When La2CoCuZn (P21/m) is calculated with r²SCAN, the colour CIELAB (L*) is 83, the colour CIELAB (a*) is -2, the colour CIELAB (b*) is 4 and the colour CIELAB (C*) is 5.